Computed values

Formula	Space group	Method	Bulk modulus B [GPa]
Co$_{5}$AlCu	I4mm	SevenNet-0 (machine-learned potential)	166